Computed values

AlGa₂InAs₄ (space group I4̄2m, no. 121) was studied in DFT-LDA, where its mean atomic volume equals 23.5 Å3/atom. vanadium aluminum carbide MAX phase (space group P6₃/mmc, no. 194) (-3% uniaxial strain along [11-20]) was studied in DFT (r2SCAN), where its mean atomic volume equals 11.6 Å3/atom. ZrGd₃O (space group P4̄m2, no. 115) (-4.5% uniaxial strain along [001]) was studied in DFT (r2SCAN) (remark: doubtful: the cells may be in different spin or electronic states, so their differences needn't come from the stated change), where its mean atomic volume equals 23.2 Å3/atom. CdZn3S4 (space group P-4m2) was studied in Stillinger-Weber (force field), where its mean atomic volume equals 21.0 Å3/atom.